Simulation summary

Compound & System & Functional & Remark & Result \\
\hline
regular Si-O bond near the interface of SiO2 on Si0.75Ge0.25(001) strained to Si & 0.8 Å into the amorphous SiO2 from interface 1, total charge 0, reaction: Si-O + H2 → Si-H + H-O & HSE06 hybrid DFT & one path at one site in one model; not checked against measurements & forward reaction barrier 3.00 eV; energy of the transition state relative to the final state 0.71 eV; ΔE$_{rxn}$ 2.28 eV \\
O vacancy near the amorphous HfO$_2$/amorphous SiO$_2$ interface & 5.4 Å into the amorphous SiO2 from interface 1, total charge 0, reaction: Si-Si + H2 → Si-H + H-Si & r2SCAN meta-GGA & one path at one site in one model; not checked against measurements & forward reaction barrier 3.29 eV \\
O vacancy near the amorphous HfO$_2$/amorphous InGaZn$_4$O$_7$ interface & 5.5 Å into the amorphous HfO2 from interface 2, total charge +2, reaction: H in the O vacancy + H on a nearby anion → the vacancy + H2 & r2SCAN meta-GGA & one path at one site in one model; the H2 is bound to the site; more than one step, with one saddle converged; the reactants have a lower arrangement; not checked against measurements & forward reaction barrier 1.65 eV \\
threefold-coordinated Si atom (O_3≡Si•) near the interface of SiO$_2$ on Si(001) (model 2) & 2.6 Å into the amorphous SiO2 from interface 1, total charge 0, reaction: Si-H + H2O → Si-OH + H2 & HSE06 hybrid DFT & one path at one site in one model; not checked against measurements & forward reaction barrier 1.89 eV \\
O vacancy close to the interface between SiO$_2$ and 4H-SiC(11-20) & 0.0 Å into the amorphous SiO2 from interface 1, total charge 0, reaction: Si-Si + H2 → Si-H + H-Si & r2SCAN meta-GGA & one path at one site in one model; may include a change elsewhere in the stack; the reactants have a lower arrangement; not checked against measurements & forward reaction barrier 1.80 eV; ΔE$_{rxn}$ 0.00 eV \\
near-interface N-Si2 dangling bond in the Si$_3$N$_4$/Si(001) system & 1.6 Å into the amorphous Si3N4 from interface 1, total charge 0, reaction: N• + H2 → N-H + H & HSE06 hybrid DFT & one path at one site in one model; the dangling bond's spin starts on another atom; the bonds that change differ from those named; not checked against measurements & forward reaction barrier 1.32 eV; energy of the transition state relative to the final state 0.91 eV; ΔE$_{rxn}$ 0.41 eV \\
a Ge dangling bond (backed by two Ge and one Si) near the interface of SiO2 on relaxed Si0.25Ge0.75(001) & 0.5 Å into the Si0.25Ge0.75 from interface 2, total charge 0, reaction: Ge• + H2O → Ge-OH + H & RPBE & one path at one site in one model; the released atom ends up bonded, not free; not checked against measurements & forward reaction barrier 1.31 eV; energy of the transition state relative to the final state 0.63 eV; ΔE$_{rxn}$ 0.67 eV \\
a regular Zn-O bond near the interface of amorphous Al2O3 on amorphous InGa3Zn2O8 & 1.6 Å into the amorphous InGa3Zn2O8 from interface 1, total charge 0, reaction: Zn-O + H2O → Zn-OH + H-O & r2SCAN meta-GGA & one path at one site in one model; the bonds that change differ from those named; not checked against measurements & forward reaction barrier 0.80 eV; energy of the transition state relative to the final state 0.50 eV; ΔE$_{rxn}$ 0.30 eV \\
regular gallium-oxygen bond near the interface of amorphous HfO$_2$ on amorphous InGa$_3$Zn$_2$O$_8$ & 2.2 Å into the amorphous InGa3Zn2O8 from interface 1, total charge 0, reaction: Ga-O + NH3 → Ga-NH2 + H-O & r2SCAN meta-GGA & one path at one site in one model; more than one step, with one saddle converged; not checked against measurements & forward reaction barrier 1.05 eV \\
Si DB with Si_2O backbonding near the interface of HfO$_2$/SiO$_2$/Si(001) & 0.6 Å into the Si from interface 1, the upper (001) face of Si against SiO2, total charge 0, reaction: Si-H + HCl → Si-Cl + H2 & r²SCAN+rVV10 & one path at one site in one model; not checked against measurements & forward reaction barrier 2.60 eV \\
Si• with Ge, O and Si back bonds near the interface of HfO$_2$/SiO$_2$ on Si$_{0.75}$Ge$_{0.25}$(001) coherently strained to Si & 0.6 Å into the Si0.75Ge0.25 from interface 1, the upper (001) face of Si0.75Ge0.25 against SiO2, total charge +1, reaction: Si-H + H in a bond of the channel → bare Si + H2 & r2SCAN meta-GGA & one path at one site in one model; the same calculation in HSE06 missed its lab check & forward reaction barrier 0.83 eV; energy of the transition state relative to the final state 0.75 eV; ΔE$_{rxn}$ 0.07 eV \\
an O vacancy near the interface of Si4O5N2 on Si(001) & 0.3 Å into the amorphous Si4O5N2 from interface 1, total charge 0, reaction: Si-Si + HCl → Si-Cl + H-Si & HSE06 hybrid DFT & one path at one site in one model; not checked against measurements & forward reaction barrier 1.79 eV; energy of the transition state relative to the final state 1.73 eV; ΔE$_{rxn}$ 0.06 eV \\
O vacancy near the interface of SiO$_2$ on the polar faces of Al$_{0.25}$Ga$_{0.75}$N & 1.0 Å into the amorphous SiO2 from interface 1, the metal face, (0001), of Al0.25Ga0.75N against SiO2, total charge +1, reaction: H in the O vacancy → the vacancy + H on a nearby anion & HISS & one path at one site in one model; not checked against measurements & forward reaction barrier 2.12 eV; energy of the transition state relative to the final state 0.21 eV; ΔE$_{rxn}$ 1.91 eV \\
O vacancy close to the Si(001)/Al$_2$O$_3$ interface & 1.4 Å into the amorphous Al2O3 from interface 1, the upper (001) face of Si against Al2O3, total charge +1, reaction: H in the O vacancy → the vacancy + H on a nearby anion & HSE06 hybrid DFT & one path at one site in one model; not checked against measurements & forward reaction barrier 2.45 eV; energy of the transition state relative to the final state 0.08 eV; ΔE$_{rxn}$ 2.37 eV \\
threefold-coordinated N with a dangling bond (bonded to two Si and one Ga) near Si$_3$N$_4$/GaN interfaces on polar GaN faces & 1.4 Å into the amorphous Si3N4 from interface 1, the Ga face, (0001), of GaN against Si3N4, total charge +1, reaction: N-H + H on an anion → bare N + H2 & HISS & one path at one site in one model; a lower spin state wasn't relaxed; not checked against measurements & forward reaction barrier 5.47 eV \\
regular In–O bond near the a-SiO$_2$/a-InGaZnO$_4$ interface (model 2) & 0.4 Å into the amorphous SiO2 from interface 1, total charge 0, reaction: among the atoms of In-O + H2, a step that breaks H-H and forms In-H and O-H & HISS & one path at one site in one model; a more direct path may be much lower; not checked against measurements & forward reaction barrier 1.68 eV; energy of the transition state relative to the final state 0.39 eV \\